DFT results

rhombohedral AlIn3O6 [R32], R3 ordering, 38% unlike pairs; SevenNet-0 (machine-learned potential); bulk modulus: 161 GPa